DFT results

HSE12s run on NiTaHfSi3 [Amm2] (remark: without LO-TO splitting) finished: highest phonon wavenumber at q = 0 (without LO–TO splitting) = 392 cm⁻¹
PBEsol+DMFT run on FeIr2Zr [P4/mmm] finished: maximum dynamically screened moment of a d shell in the paramagnetic state = 1.707 μ_B, largest instantaneous d-electron local moment = 2.292 μ_B, quasiparticle mass enhancement 1/Z = 2.847
PET-MAD-S 1.6 (machine-learned potential) run on GeSi3O8 [Cmmm] finished: direction-averaged lattice contribution to the thermal conductivity at 300 K = 43.75 W/m·K, average lattice thermal conductivity of the isotopically pure crystal at 300 K = 45.44 W/m·K
DFT (r2SCAN) run on Mg2LaBa [P4/mmm] finished: bulk modulus K = 25 GPa